{"formula": "AlB2-type TiB2", "sg": "P6/mmm", "case": "(0001) surface, slab: large", "xc": "BEEF-vdW, on RPBE's structures", "CO adsorption energy (BEEF-vdW) [eV]": -3.03}
{"formula": "HfZr7", "sg": "Immm", "case": "(010) surface plane", "xc": "BEEF-vdW, on RPBE's structures", "CO adsorption energy (BEEF-vdW) [eV]": -3.35}
{"formula": "Hf3NiGe3", "sg": "C2/m", "case": "(20-1) surface plane", "xc": "BEEF-vdW, on RPBE's structures", "CO adsorption energy (BEEF-vdW) [eV]": -1.48}
{"formula": "Y2AgSe", "sg": "Cmcm", "case": "(010) surface", "xc": "BEEF-vdW, on RPBE's structures", "CO adsorption energy (BEEF-vdW) [eV]": -0.67}